Computed values

Calculations on the dissociation of adsorbed CH2CN into adsorbed CHCN and H on Ni(111) with harmonic transition-state theory on rev-vdW-DF2 (remark: this method missed its lab check on barriers) yield a log10 of the forward rate constant in s⁻¹ at 200 °C of 4.7, a log10 of the forward rate constant in s⁻¹ at 300 °C of 6.1, a log10 of the forward rate constant in s⁻¹ at 400 °C of 7.1 and a log10 of the reverse reaction rate per site in s⁻¹ at unit coverages and 300 °C of 6.6.

With harmonic transition-state theory on rev-vdW-DF2, we obtain for the reaction AlCl2* → AlCl* + Cl* on Ru(0001) (remark: this method missed its lab check on barriers) a log10 of the forward rate constant in s⁻¹ at 200 °C of 12.0, a log10 of the forward rate constant in s⁻¹ at 300 °C of 12.1, a log10 of the forward rate constant in s⁻¹ at 400 °C of 12.1 and a log10 of the reverse reaction rate per site in s⁻¹ at unit coverages and 300 °C of 8.2.

Calculations on the reaction HCl* → Cl* + H* on Al-terminated θ-CuAl2(001) precovered with 5.5 Cl per nm² (1.46 nm² cell) with harmonic transition-state theory on RPBE//rev-vdW-DF2 (remark: an adsorbed state may be short-lived) yield a log10 of the forward rate constant in s⁻¹ at 200 °C of 7.1, a log10 of the forward rate constant in s⁻¹ at 300 °C of 7.9 and a log10 of the forward rate constant in s⁻¹ at 400 °C of 8.5.

With harmonic transition-state theory on optB88-vdW//rev-vdW-DF2, we obtain for BHOC(CH3)(CHC(CH3)(O))* → acac* + BH* on Mo(111) (acac: acetylacetonate) (remark: the same calculation in rev-vdW-DF2 missed its lab check on barriers; the barrier may be too low, as DFT didn't follow the whole path) a log10 of the forward rate constant in s⁻¹ at 200 °C of 5.7, a log10 of the forward rate constant in s⁻¹ at 300 °C of 6.9, a log10 of the forward rate constant in s⁻¹ at 400 °C of 7.8 and a log10 of the reverse reaction rate per site in s⁻¹ at unit coverages and 300 °C of 3.5.

With harmonic transition-state theory on r2SCAN+rVV10//rev-vdW-DF2, we obtain for the reaction MoO(NH2)Cl* + H* → MoO(NH2)* + HCl* on Mo/N-terminated β-Mo2N(001) (remark: the same calculation in rev-vdW-DF2 missed its lab check on barriers; only an estimate, as no saddle converged) a common logarithm of the rate constant of the forward reaction in s⁻¹ per site, at 200 °C and unit coverages of -25.3, a common logarithm of the rate constant of the forward reaction in s⁻¹ per site, at 300 °C and unit coverages of -18.5, a common logarithm of the rate constant of the forward reaction in s⁻¹ per site, at 400 °C and unit coverages of -13.7 and a log10 of the reverse reaction rate per site in s⁻¹ at unit coverages and 300 °C of -2.7.

With harmonic transition-state theory on r2SCAN+rVV10//rev-vdW-DF2, we obtain for H loss from SiH2Cl2* to form SiHCl2* and H* on the Si-terminated (111) facet of C54-type TiSi2 already bearing 8.8 Br adatoms per nm² (supercell area of 1.36 nm²) (remark: the same calculation in rev-vdW-DF2 missed its lab check on clean surfaces' barriers; the surface itself rearranges; the layer rearranges into a lower form than its reference; the layer has a lower arrangement that the search missed; counts from the reactant's rearranged layer; the top may be too high, as its layer is in a higher form than the reactant's; the search may have missed a lower arrangement of the layer; may include a further rebuilding of the surface; the layer is metastable) a log10 of the forward rate constant in s⁻¹ at 200 °C of -9.7, a log10 of the forward rate constant in s⁻¹ at 300 °C of -5.9 and a log10 of the forward rate constant in s⁻¹ at 400 °C of -3.3.

With harmonic transition-state theory on RPBE//rev-vdW-DF2, we obtain for the dissociation of adsorbed CH3NHCHCH2 into adsorbed CH3NHCCH2 and H on the Co/Si-terminated CoSi(100) surface a log10 of the forward rate constant in s⁻¹ at 200 °C of 7.5, a log10 of the forward rate constant in s⁻¹ at 300 °C of 8.6, a log10 of the forward rate constant in s⁻¹ at 400 °C of 9.5, a log10 of the reverse reaction rate per site in s⁻¹ at unit coverages and 300 °C of 10.3 and a log10 of the reactive sticking coefficient at 300 °C of -4.4.

Calculations on Ta(NH)F5(ads) → TaF5(ads) + NH(ads) on ε-TaN(10-11) (N termination) with harmonic transition-state theory on r2SCAN+rVV10//rev-vdW-DF2 (remark: the same calculation in rev-vdW-DF2 missed its lab check on barriers; the barrier may be far too high, as the path may not begin at the reactant's lowest pose) yield a log10 of the forward rate constant in s⁻¹ at 200 °C of 5.6, a log10 of the forward rate constant in s⁻¹ at 300 °C of 6.9, a log10 of the forward rate constant in s⁻¹ at 400 °C of 7.8 and a log10 of the reverse reaction rate per site in s⁻¹ at unit coverages and 300 °C of 1.8.

With harmonic transition-state theory on r2SCAN+rVV10//rev-vdW-DF2, we obtain for the reaction BH* → B* + H* on Ir(211) (remark: the same calculation in rev-vdW-DF2 missed its lab check on barriers; the saddle is mainly another motion than the bond's breaking) a log10 of the forward rate constant in s⁻¹ at 200 °C of 11.0, a log10 of the forward rate constant in s⁻¹ at 300 °C of 11.4, a log10 of the forward rate constant in s⁻¹ at 400 °C of 11.6 and a log10 of the reverse reaction rate per site in s⁻¹ at unit coverages and 300 °C of 5.8.

With harmonic transition-state theory on optB88-vdW//rev-vdW-DF2, we obtain for the step in which adsorbed MoCl4 and adsorbed SiCl3 react to give adsorbed MoCl3 and adsorbed SiCl4 on Si-terminated tetragonal MoSi2(112) (remark: the same calculation in rev-vdW-DF2 missed its lab check on barriers; the surface itself rearranges; only an estimate, as no saddle converged) a common logarithm of the rate constant of the forward reaction in s⁻¹ per site, at 200 °C and unit coverages of -0.4, a common logarithm of the rate constant of the forward reaction in s⁻¹ per site, at 300 °C and unit coverages of 1.8, a common logarithm of the rate constant of the forward reaction in s⁻¹ per site, at 400 °C and unit coverages of 3.3 and a log10 of the reverse reaction rate per site in s⁻¹ at unit coverages and 300 °C of -2.7.

Calculations on the surface reaction TaBr5(ads) + AlI2(ads) → TaBr4(ads) + AlBrI2(ads) on Al-terminated Al3Ta(110) with harmonic transition-state theory on rev-vdW-DF2 (remark: this method missed its lab check on barriers; close to its periodic image, so may depend on the cell's size) yield a common logarithm of the rate constant of the forward reaction in s⁻¹ per site, at 200 °C and unit coverages of 12.4, a common logarithm of the rate constant of the forward reaction in s⁻¹ per site, at 300 °C and unit coverages of 12.4, a common logarithm of the rate constant of the forward reaction in s⁻¹ per site, at 400 °C and unit coverages of 12.4 and a log10 of the reverse reaction rate per site in s⁻¹ at unit coverages and 300 °C of -0.8.

Calculations on the splitting of an adsorbed N2 molecule into 2 N adatoms on F-precovered Rh(111), F coverage 11.9 nm⁻² (supercell area of 1.01 nm²) with harmonic transition-state theory on r2SCAN+rVV10//rev-vdW-DF2 (remark: the same calculation in rev-vdW-DF2 missed its lab check on clean surfaces' barriers; the layer rearranges into a higher form than its reference, and a lower one may exist; the slab's lower magnetic state isn't used) yield a log10 of the forward rate constant in s⁻¹ at 200 °C of -36.1, a log10 of the forward rate constant in s⁻¹ at 300 °C of -27.8, a log10 of the forward rate constant in s⁻¹ at 400 °C of -21.9, a log10 of the reverse reaction rate per site in s⁻¹ at unit coverages and 300 °C of -14.1 and a log10 of the reactive uptake coefficient at 300 °C, excluding site blocking by the layer of -38.3.

With harmonic transition-state theory on RPBE//rev-vdW-DF2, we obtain for cleavage of hydrogen from surface-bound CH3C(CH2)CH3, with CH3C(CH2)CH2 and H both staying adsorbed, on Mo3Si(110) terminated by silicon (remark: the reactant is unbound in this method, so this means little) a log10 of the forward rate constant in s⁻¹ at 200 °C of 6.0, a log10 of the forward rate constant in s⁻¹ at 300 °C of 7.0 and a log10 of the forward rate constant in s⁻¹ at 400 °C of 7.7.

With harmonic transition-state theory on RPBE//rev-vdW-DF2, we obtain for the surface reaction Al(CH3CH(CH2)CH3)3(ads) + NiCl2(ads) → Al(CH3CH(CH2)CH3)3Cl(ads) + NiCl(ads) on Al/Ni-terminated NiAl(110) (remark: DFT didn't follow the whole path) a common logarithm of the rate constant of the forward reaction in s⁻¹ per site, at 200 °C and unit coverages of 5.9, a common logarithm of the rate constant of the forward reaction in s⁻¹ per site, at 300 °C and unit coverages of 7.1, a common logarithm of the rate constant of the forward reaction in s⁻¹ per site, at 400 °C and unit coverages of 8.0 and a log10 of the reverse reaction rate per site in s⁻¹ at unit coverages and 300 °C of 9.4.

With harmonic transition-state theory on r2SCAN+rVV10//rev-vdW-DF2, we obtain for the reaction AlH2(Cp)* → AlH2* + (Cp)* on Al-terminated Al3Ti(110) (remark: the same calculation in rev-vdW-DF2 missed its lab check on barriers; the saddle is mainly another motion than the bond's breaking) a log10 of the forward rate constant in s⁻¹ at 200 °C of 4.1, a log10 of the forward rate constant in s⁻¹ at 300 °C of 5.7, a log10 of the forward rate constant in s⁻¹ at 400 °C of 6.8, a log10 of the reverse reaction rate per site in s⁻¹ at unit coverages and 300 °C of 9.6 and a log10 of the reactive sticking coefficient at 300 °C of 0.0.

Calculations on the dissociation of adsorbed CH3CH(CH3)CH3 into adsorbed CH3CH(CH2)CH3 and H on the Al/Rh-terminated RhAl(110) surface with harmonic transition-state theory on r2SCAN+rVV10//rev-vdW-DF2 (remark: the same calculation in rev-vdW-DF2 missed its lab check on barriers) yield a log10 of the forward rate constant in s⁻¹ at 200 °C of 3.9, a log10 of the forward rate constant in s⁻¹ at 300 °C of 5.5, a log10 of the forward rate constant in s⁻¹ at 400 °C of 6.5, a log10 of the reverse reaction rate per site in s⁻¹ at unit coverages and 300 °C of 8.0 and a log10 of the reactive sticking coefficient at 300 °C of -5.2.

With harmonic transition-state theory on optB88-vdW//rev-vdW-DF2, we obtain for the reaction CH* → C* + H* on Si-terminated MnP-type RhSi(011) (axes b < a < c) (remark: the same calculation in rev-vdW-DF2 missed its lab check on barriers) a log10 of the forward rate constant in s⁻¹ at 200 °C of -0.9, a log10 of the forward rate constant in s⁻¹ at 300 °C of 1.6, a log10 of the forward rate constant in s⁻¹ at 400 °C of 3.3 and a log10 of the reverse reaction rate per site in s⁻¹ at unit coverages and 300 °C of 5.9.

Calculations on the reaction Nb(N(CH3)2)* → Nb(CH3NCH2)* + H* on Si-terminated NbSi2(10-12) with harmonic transition-state theory on rev-vdW-DF2 (remark: this method missed its lab check on barriers; the barrier may be too low, as DFT didn't follow the whole path) yield a log10 of the forward rate constant in s⁻¹ at 200 °C of 3.6, a log10 of the forward rate constant in s⁻¹ at 300 °C of 5.2, a log10 of the forward rate constant in s⁻¹ at 400 °C of 6.3 and a log10 of the reverse reaction rate per site in s⁻¹ at unit coverages and 300 °C of 6.5.

With harmonic transition-state theory on optB88-vdW//rev-vdW-DF2, we obtain for the reaction SiH3Cl* → SiH3* + Cl* on Ni/Si-terminated NiSi(111) (remark: the same calculation in rev-vdW-DF2 missed its lab check on barriers; a lower path, on which other bonds change too, may exist) a log10 of the forward rate constant in s⁻¹ at 200 °C of 6.1, a log10 of the forward rate constant in s⁻¹ at 300 °C of 7.1, a log10 of the forward rate constant in s⁻¹ at 400 °C of 7.8, a log10 of the reverse reaction rate per site in s⁻¹ at unit coverages and 300 °C of -3.8 and a log10 of the reactive sticking coefficient at 300 °C of -4.5.

Calculations on the reaction CHCHCHCHC* → CHCHCHC* + CH* on Si-terminated TiSi(210) (axes b < c < a) with harmonic transition-state theory on rev-vdW-DF2 (remark: this method missed its lab check on barriers; the barrier may be too low, as DFT didn't follow the whole path) yield a log10 of the forward rate constant in s⁻¹ at 200 °C of 1.0, a log10 of the forward rate constant in s⁻¹ at 300 °C of 3.2, a log10 of the forward rate constant in s⁻¹ at 400 °C of 4.7 and a log10 of the reverse reaction rate per site in s⁻¹ at unit coverages and 300 °C of 2.4.

With harmonic transition-state theory on r2SCAN+rVV10//rev-vdW-DF2, we obtain for TiF_ad → Ti_ad + F_ad on TiN (100) (N/Ti termination) (remark: the same calculation in rev-vdW-DF2 missed its lab check on barriers) a log10 of the forward rate constant in s⁻¹ at 200 °C of -0.8, a log10 of the forward rate constant in s⁻¹ at 300 °C of 1.5, a log10 of the forward rate constant in s⁻¹ at 400 °C of 3.1 and a log10 of the reverse reaction rate per site in s⁻¹ at unit coverages and 300 °C of 11.6.

Calculations on the reaction Al(C2H5)(Cp)* → Al(C2H5)* + (Cp)* on Al/Co-terminated CoAl(110) with harmonic transition-state theory on r2SCAN+rVV10//rev-vdW-DF2 (remark: the same calculation in rev-vdW-DF2 missed its lab check on barriers; the slab's lower magnetic state isn't used) yield a log10 of the forward rate constant in s⁻¹ at 200 °C of 7.0, a log10 of the forward rate constant in s⁻¹ at 300 °C of 8.2, a log10 of the forward rate constant in s⁻¹ at 400 °C of 9.0 and a log10 of the reverse reaction rate per site in s⁻¹ at unit coverages and 300 °C of 9.5.

With harmonic transition-state theory on optB88-vdW//rev-vdW-DF2, we obtain for the reaction SiCl2OCH3* → SiClOCH3* + Cl* on Si-terminated TaSi2(10-12) (remark: the same calculation in rev-vdW-DF2 missed its lab check on barriers; the surface itself rearranges) a log10 of the forward rate constant in s⁻¹ at 200 °C of 7.4, a log10 of the forward rate constant in s⁻¹ at 300 °C of 8.1, a log10 of the forward rate constant in s⁻¹ at 400 °C of 8.6 and a log10 of the reverse reaction rate per site in s⁻¹ at unit coverages and 300 °C of 9.8.

Calculations on the reaction CH3CHCH2* → CH2CHCH2* + H* on Co(0001) with harmonic transition-state theory on r2SCAN+rVV10//rev-vdW-DF2 (remark: the same calculation in rev-vdW-DF2 missed its lab check on barriers) yield a log10 of the forward rate constant in s⁻¹ at 200 °C of 6.8, a log10 of the forward rate constant in s⁻¹ at 300 °C of 7.9, a log10 of the forward rate constant in s⁻¹ at 400 °C of 8.7, a log10 of the reverse reaction rate per site in s⁻¹ at unit coverages and 300 °C of 2.4 and a log10 of the reactive sticking coefficient at 300 °C of 0.0.